According to rev-vdW-DF2//r²SCAN+rVV10, the reaction F* + MoCl5 → Cl* + MoFCl4 on TiN(111) with F adsorbed at full coverage in the would-be N positions of the next layer (0.93 nm² surface unit cell) (remark: not checked against measurements) has a reaction energy (from the separated reactants to the adsorbed products) of -0.55 eV, a reaction energy (from the separated reactants to the separated products) of -0.05 eV and a desorption energy of the gaseous product of 0.50 eV.
According to RPBE//r²SCAN+rVV10, the reaction hexyne → C6H9* + H* (by C-H scission; hexyne = 3-hexyne) on model ruthenium native oxide, disordered RuO₂ on Ru(0001), OH density 3.8 per nm² (1.57 nm² surface unit cell) (remark: not checked against measurements; its electronic state is in doubt; one patch of a glass that a learned potential made) has a reaction energy (from the separated reactants to the adsorbed products) of 0.93 eV.